formula & space group & system & method & result \\
\hline
Pt$_2$Ag$_6$Mn & Immm & antiferromagnetic order between adjacent (001) planes & DFT-PBEsol & DOS within ~0.4 eV of E$_F$ 0.306 states/eV per atom; maximum local spin moment 3.973 Bohr magnetons; E − E$_{FM}$ (FM-initialized reference) -9.45 meV per Mn atom \\
NiPt$_2$Co$_2$Fe$_5$ & P4mm & (100)-plane biaxial strain: -2.4% & DFT-PBEsol & average volume per atom 11.7 Å³ per atom \\